Simulation summary

| crystal | case | method | remark | segregation energy from a substitutional site in bulk Al3Sc (negative if bound) [eV] |
|---|---|---|---|---|
| Al substituting for Sc at the Σ11 (113)[1-10] symmetric tilt grain boundary in L12 Al3Sc | substituting for Sc 2.6 Å from the boundary plane, one antisite atom per 1.11 nm² | r2SCAN | not checked against measurements | -0.07 |